Simulation summary

HSE06 hybrid DFT predicts that Sc$_3$Ni$_3$LiZn$_2$Al$_3$ (Imm2, orthorhombic) has a density of states within about 0.4 eV of the Fermi level of 0.390 states/eV per atom and an energy of mixing from ScNiZnAl and ScNiLiAl in the F-43m structure of -6.818 meV/atom. r2SCAN+rVV10 gives TiMo$_2$NbTe$_3$Se$_5$ (Pm, monoclinic) a density of states within about 0.4 eV of the Fermi level of 0.611 states/eV per atom and an energy of mixing from TiMo2NbSe8 and TiMo2NbTe8 in the Pmm2 structure of 15.57 meV/atom. HSE06 hybrid DFT gives a neutral native Pt interstitial (Pt$_{i}$) in MgPt$_2$Ga (P6$_3$/mmc, hexagonal) (32-atom cell) a density of states within about 0.4 eV of the Fermi level of 0.286 states/eV per atom. GGA-PBEsol predicts that Cu-site Zn (ZnCu) (next to 6 Ag and 6 Cu) in CoAg$_3$Cu$_4$ (R3m, rhombohedral) (25% Zn) has a density of states within about 0.4 eV of the Fermi level of 0.509 states/eV per atom, a spin polarisation near the Fermi level of -42.37 %, a net spin moment of the cell of 1.606 μB and a largest spin moment on one atom of 1.670 μB. r2SCAN meta-GGA predicts that Ni$_2$AlO$_4$ (I4$_1$/amd, tetragonal) has a density of states within about 0.4 eV of the Fermi level of 0.430 states/eV per atom, a spin polarisation near the Fermi level of 91.11 % and a largest spin moment on one atom of 1.364 μB. HSE06 hybrid DFT gives a neutral Y vacancy (VY) (next to 6 Al and 1 Pt) in Y$_4$PtAl$_3$ (Pmm2, orthorhombic) (32-atom cell) a density of states within about 0.4 eV of the Fermi level of 0.609 states/eV per atom. GGA-PBEsol gives neutral S on the Sn site (SSn) in a sheet of NbSn$_2$S$_6$ (27-atom cell) a density of states within about 0.4 eV of the Fermi level of 0.286 states/eV per atom. HISS gives indium bismuthide (InBi) (P4/nmm, tetragonal) a density of states within about 0.4 eV of the Fermi level of 0.265 states/eV per atom. DFT-LDA predicts that InNiSn (F$\bar{4}$3m, cubic) has a density of states within about 0.4 eV of the Fermi level of 0.393 states/eV per atom. HSE06 hybrid DFT predicts that neutral Ti on the Te site (TiTe) in TiSbTe (C2/m, monoclinic) (30-atom cell) (remark: doubtful: the average over energy may be far from the value at the Fermi level itself, and can even change the other way) has a density of states within about 0.4 eV of the Fermi level of 0.259 states/eV per atom. MVS gives Mn-site Au (AuMn) in MnHg$_3$Se$_4$ (P$\bar{4}$3m, cubic) (1 in 4) a density of states within about 0.4 eV of the Fermi level of 0.213 states/eV per atom, a spin polarisation near the Fermi level of 43.06 %, a net spin moment of the cell of 14.01 μB and a largest spin moment on one atom of 4.380 μB. optB88-vdW predicts that Zn-site Li (LiZn) in Mg$_6$ZnAl (C2/m, monoclinic) (1 in 4) has a density of states within about 0.4 eV of the Fermi level of 0.386 states/eV per atom. r2SCAN meta-GGA gives IrCoNi$_4$Al$_6$ (Fmm2, orthorhombic) a density of states within about 0.4 eV of the Fermi level of 0.472 states/eV per atom. GGA-PBEsol predicts that As-site Sn (SnAs) in SrIr$_2$As$_2$ (I4/mmm, tetragonal) (1 in 10) has a density of states within about 0.4 eV of the Fermi level of 0.408 states/eV per atom. BLYP gives La$_2$FeZnC (P4/mmm, tetragonal) a density of states within about 0.4 eV of the Fermi level of 0.721 states/eV per atom. vdW-DF2 predicts that C-site Br (BrC) in Mo$_2$GaC MAX phase (1 in 8) has a density of states within about 0.4 eV of the Fermi level of 0.652 states/eV per atom.